Calculated properties

Compound	Case	Functional	Remark	Result
amorphous multicomponent oxide with In, Ga and Zn cations in a mole ratio of 3:2:1	Ga atom (bonded to 4 O; 3.32 Å from the defect) at interstitial H (charge -1; as H on metal; nearest metals In at 1.9 Å, In at 1.9 Å, Zn at 2.3 Å, In at 2.7 Å and Ga at 3.3 Å)	LAK on r²SCAN geometries	such values missed their lab check; a learned potential made the glass; usually not the lowest form at this charge; the sign means little, as η is near 1	quadrupole coupling C_Q of ⁷¹Ga 16.3 MHz
a-GaZnO (Ga:Zn = 5:1)	Ga atom (bonded to 4 O; 3.15 Å from the defect) at an O vacancy holding one H (charge +1; as H on metal; the missing O was bonded to 3 Ga; nearest metals Ga at 1.6 Å, Ga at 1.9 Å, Ga at 2.3 Å, Ga at 3.2 Å and Ga at 3.6 Å)	LAK on r²SCAN geometries	such values missed their lab check; a learned potential made the glass; includes a lasting rearrangement of the glass	quadrupole coupling C_Q of ⁷¹Ga -14.4 MHz
amorphous multicomponent oxide with In, Ga and Zn cations in a mole ratio of 1:3:6	Ga atom (bonded to 4 O; 3.92 Å from the defect) at an O vacancy holding two H (charge 0; as two H on metals; the missing O was bonded to 2 Ga and 1 Zn; nearest metals Ga at 1.8 Å, Ga at 1.9 Å, Zn at 2.5 Å, Ga at 2.6 Å and Zn at 3.2 Å)	HSE06 on r²SCAN geometries	such values missed their lab check; a learned potential made the glass; the sign means little, as η is near 1	quadrupole coupling C_Q of ⁷¹Ga 16.8 MHz
a-InGaO (In:Ga = 1:2)	Ga atom (bonded to 4 O at 1.82 to 1.91 Å), undefected host, quenched structure no. 7	HSE06 on r²SCAN geometries	such values missed their lab check; a learned potential made the glass	quadrupole coupling C_Q of ⁷¹Ga -24.3 MHz
a-InGaO (In:Ga = 1:5)	Ga atom (bonded to 4 O; 3.12 Å from the defect) at an O vacancy with two H 4.2 and 7.2 Å away (charge +2; as one H on metal and a hydroxyl; the missing O was bonded to 3 Ga; the metals nearest to the vacant site are Ga at 1.9 Å, Ga at 2.2 Å, Ga at 2.3 Å, Ga at 3.0 Å and Ga at 3.0 Å)	HSE06 on r²SCAN geometries	such values missed their lab check; a learned potential made the glass	quadrupole coupling C_Q of ⁷¹Ga 20.8 MHz
a-InGaZnO4 model prepared by cooling at 270 K/ps	Ga atom (bonded to 4 O; to 5 O without the defect; 2.70 Å from the defect) at interstitial H (charge +1; as a hydroxyl; nearest metals Zn at 2.3 Å, Zn at 2.6 Å, In at 2.7 Å, Ga at 2.7 Å and Zn at 2.7 Å)	HSE06 on r²SCAN geometries	such values missed their lab check; a learned potential made the glass	quadrupole coupling C_Q of ⁷¹Ga 13.4 MHz
amorphous Ga2O3	Ga atom (bonded to 4 O; to 5 O without the defect; 3.44 Å from the defect) at an O vacancy holding two H (charge 0; as two H on metals; the missing O was bonded to 3 Ga; nearest metals Ga at 1.9 Å, Ga at 2.2 Å, Ga at 2.6 Å, Ga at 2.7 Å and Ga at 2.9 Å)	LAK on r²SCAN geometries	such values missed their lab check; a learned potential made the glass	quadrupole coupling C_Q of ⁷¹Ga -8.8 MHz
amorphous multicomponent oxide with In, Ga and Zn cations in a mole ratio of 1:2:1	Ga atom (bonded to 4 O at 1.84 to 1.91 Å) (the lower in coupling of 2 such), undefected host, quenched structure no. 6	HSE06 on r²SCAN geometries	such values missed their lab check; a learned potential made the glass	quadrupole coupling C_Q of ⁷¹Ga 24.9 MHz
amorphous multicomponent oxide with In, Ga and Zn cations in a mole ratio of 5:1:6	Ga atom (bonded to 4 O; 2.63 Å from the defect) at interstitial H (charge +1; as a hydroxyl; nearest metals Ga at 2.6 Å, In at 2.7 Å, In at 2.8 Å, In at 2.9 Å and Zn at 3.3 Å)	HSE06 on r²SCAN geometries	such values missed their lab check; a learned potential made the glass	quadrupole coupling C_Q of ⁷¹Ga 16.4 MHz
a-GaZnO (Ga:Zn = 1:1)	Ga atom (bonded to 4 O at 1.80 to 1.88 Å) (the higher in coupling of 2 such), undefected host, quenched structure no. 6	r²SCAN	such values missed their lab check; a learned potential made the glass; the sign means little, as η is near 1	quadrupole coupling C_Q of ⁷¹Ga -10.7 MHz; field-gradient asymmetry η 0.92
amorphous In-Ga-Zn oxide (In:Ga:Zn = 2:1:3)	Ga atom (bonded to 5 O; 2.69 Å from the defect) at an O vacancy holding one H (charge +1; as H on metal; the missing O was bonded to 3 In; nearest metals In at 2.1 Å, In at 2.2 Å, In at 2.6 Å, Ga at 2.7 Å and Ga at 3.2 Å)	r²SCAN	such values missed their lab check; a learned potential made the glass	quadrupole coupling C_Q of ⁷¹Ga 17.8 MHz; field-gradient asymmetry η 0.34
amorphous multicomponent oxide with In, Ga and Zn cations in a mole ratio of 2:3:1	Ga atom (bonded to 4 O at 1.84 to 1.88 Å), undefected host, quenched structure no. 8	HSE06 on r²SCAN geometries	such values missed their lab check; a learned potential made the glass	quadrupole coupling C_Q of ⁷¹Ga 11.5 MHz
amorphous multicomponent oxide with In, Ga and Zn cations in a mole ratio of 1:4:1	Ga atom (bonded to 4 O at 1.79 to 1.91 Å), undefected host, quenched structure no. 5	HSE06 on r²SCAN geometries	such values missed their lab check; a learned potential made the glass	quadrupole coupling C_Q of ⁷¹Ga -20.0 MHz
a-GaZnO (Ga:Zn = 2:1)	Ga atom (with a share of the trapped electrons; neighbours O at 1.90, 1.92 and 1.93 Å; nearest metal Ga at 2.42 Å; 1.61 Å from the defect) at an O vacancy with one H 3.6 Å away (charge -1; as H on metal; the missing O was bonded to 2 Ga and 1 Zn; the metals nearest to the vacant site are Ga at 1.5 Å, Ga at 1.6 Å, Zn at 2.1 Å, Ga at 3.2 Å and Ga at 3.2 Å)	HSE06 on r²SCAN geometries	such values missed their lab check; a learned potential made the glass; metals trap two of the electrons; includes a lasting rearrangement of the glass	quadrupole coupling C_Q of ⁷¹Ga -25.0 MHz; field-gradient asymmetry η 0.50
a-InGaO (In:Ga = 3:1)	Ga atom (bonded to 5 O at 1.85 to 2.05 Å), undefected host, quenched structure no. 5	HSE06 on r²SCAN geometries	such values missed their lab check; a learned potential made the glass; the sign means little, as η is near 1	quadrupole coupling C_Q of ⁷¹Ga 6.5 MHz
a-InGaO (In:Ga = 2:1)	Ga atom (bonded to 5 O; 3.08 Å from the defect) at an O vacancy (charge +2; the missing O was bonded to 3 Ga; nearest metals Ga at 2.2 Å, Ga at 2.5 Å, Ga at 2.6 Å, Ga at 2.8 Å and Ga at 3.1 Å)	LAK on r²SCAN geometries	such values missed their lab check; a learned potential made the glass; the structure isn't a minimum in HSE06; the sign means little, as η is near 1	quadrupole coupling C_Q of ⁷¹Ga -22.4 MHz
a-GaZnO (Ga:Zn = 1:2)	Ga atom (bonded to 4 O and 1 H; to 4 O without the defect; 1.79 Å from the defect) at interstitial H (charge -1; as H on metal; nearest metals Zn at 1.7 Å, Ga at 1.8 Å, Ga at 2.7 Å, Zn at 2.8 Å and Zn at 3.0 Å)	r²SCAN	such values missed their lab check; a learned potential made the glass; usually not the lowest form at this charge; includes a lasting rearrangement of the glass; the sign means little, as η is near 1	quadrupole coupling C_Q of ⁷¹Ga 4.2 MHz; field-gradient asymmetry η 0.99
amorphous multicomponent oxide with In, Ga and Zn cations in a mole ratio of 4:1:1	Ga atom (bonded to 4 O; 3.91 Å from the defect) at interstitial H (charge -1; as H on metal; nearest metals Zn at 1.6 Å, In at 2.4 Å, Ga at 2.9 Å, In at 3.0 Å and In at 3.0 Å)	LAK on r²SCAN geometries	such values missed their lab check; a learned potential made the glass; usually not the lowest form at this charge	quadrupole coupling C_Q of ⁷¹Ga -16.6 MHz
a-InGaO (In:Ga = 1:1)	Ga atom (bonded to 4 O; 3.66 Å from the defect) at an O vacancy (charge 0; the missing O was bonded to 2 In and 2 Ga; nearest metals In at 2.0 Å, Ga at 2.0 Å, Ga at 2.4 Å, In at 2.9 Å and In at 3.4 Å)	HSE06 on r²SCAN geometries	such values missed their lab check; a learned potential made the glass	quadrupole coupling C_Q of ⁷¹Ga -21.3 MHz
amorphous multicomponent oxide with In, Ga and Zn cations in a mole ratio of 1:3:2	Ga atom (bonded to 4 O and 1 H; to 4 O without the defect; 1.83 Å from the defect) at an O vacancy with one H 2.6 Å away (charge -1; as H on metal; the missing O was bonded to 1 Ga and 3 Zn; the metals nearest to the vacant site are Ga at 1.5 Å, Zn at 1.7 Å, Zn at 1.8 Å, Zn at 3.0 Å and Ga at 3.3 Å)	LAK on r²SCAN geometries	such values missed their lab check; a learned potential made the glass; metals trap two of the electrons, and in HSE06 such forms are almost never as stable as charge +1	quadrupole coupling C_Q of ⁷¹Ga -32.5 MHz
a-GaZnO (Ga:Zn = 1:5)	Ga atom (bonded to 4 O; 1.84 Å from the defect) at an O vacancy (charge +2; the missing O was bonded to 1 Ga and 2 Zn; nearest metals Ga at 1.8 Å, Zn at 2.1 Å, Zn at 2.5 Å, Zn at 3.2 Å and Zn at 3.6 Å)	HSE06 on r²SCAN geometries	such values missed their lab check; a learned potential made the glass	quadrupole coupling C_Q of ⁷¹Ga 20.3 MHz
amorphous multicomponent oxide with In, Ga and Zn cations in a mole ratio of 1:1:2	Ga atom (bonded to 4 O at 1.82 to 1.86 Å) (the 2nd highest in coupling of 3 such), undefected host, quenched structure no. 7	r²SCAN	such values missed their lab check; a learned potential made the glass	quadrupole coupling C_Q of ⁷¹Ga -9.9 MHz; field-gradient asymmetry η 0.68
amorphous multicomponent oxide with In, Ga and Zn cations in a mole ratio of 2:1:1	Ga atom (bonded to 4 O at 1.81 to 1.95 Å) (the lower in coupling of 2 such), undefected host, quenched structure no. 8	r²SCAN	such values missed their lab check; a learned potential made the glass	quadrupole coupling C_Q of ⁷¹Ga 15.4 MHz; field-gradient asymmetry η 0.52